crystal  space group  theory  E_rel (reference: Imm2 ordering, 100% unlike pairs) [meV per atom]
Li3TaNb2Co3Al3  Cc  DFT-r2SCAN  168.8